First-principles data

[r2SCAN meta-GGA] amorphous InGaZnO4, O atom (bonded to 1 Ga and 2 Zn; 3.00 Å from the defect) at an O vacancy holding one H (charge +1; as H on metal; the missing O was bonded to 1 In, 1 Ga and 2 Zn; nearest metals Zn at 2.1 Å, Ga at 2.1 Å, In at 2.1 Å, Zn at 2.3 Å and Zn at 3.3 Å) (remark: not checked against measurements; a learned potential made the glass; without the cell's charged background, about 0.2 eV higher per unit of positive charge; with the core hole its sign may differ): initial-state O 1s core-level shift (CLS) from the mean O binding energy in the defect-free film = -0.39 eV, O 1s binding energy shift without final-state effects, relative to the same atom in the absence of the defect = 0.15 eV